Calculated properties

r2SCAN ΔSCF run on amorphous indium zinc oxide with an atomic In:Zn ratio of 2:1, In atom (neighbours O at 2.04, 2.09, 2.15 and 2.38 Å; H at 1.80 Å; nearest metal In at 3.29 Å; 1.68 Å from the defect) at an O vacancy holding one H (charge +1; as H on metal; the missing O was bonded to 3 In; nearest metals In at 1.7 Å, In at 2.0 Å, In at 3.3 Å, Zn at 3.5 Å and In at 3.6 Å) (remark: not checked against measurements; a learned potential made the glass; includes a lasting rearrangement of the glass; without the cell's charged background, about 0.2 eV higher per unit of positive charge) finished: In 3d core-level shift (CLS) from the mean In binding energy in the pristine film = -0.11 eV
LAK ΔSCF on r2SCAN geometries run on amorphous indium gallium oxide with an atomic In:Ga ratio of 2:1, random atom, defect-free (remark: not checked against measurements; a learned potential made the glass) finished: mean In 3d core-level binding-energy shift over 16 sites (relative to the In mean in the defect-free film) = -0.07 eV, In 3d BE shift vs. the defect-free film's In mean (lowest of 16 sites) = -0.44 eV, In 3d binding energy minus its mean over In atoms in the defect-free film, highest of 16 sites = 0.59 eV, 1σ spread of the In 3d core-level binding-energy shift over 16 sites = 0.28 eV, average In 3d binding energy shift of the 7 In atoms coordinated by 5 O, with respect to the In average in the defect-free film = 0.12 eV, average In 3d binding energy shift of the 9 In atoms coordinated by 6 O, with respect to the In average in the defect-free film = -0.21 eV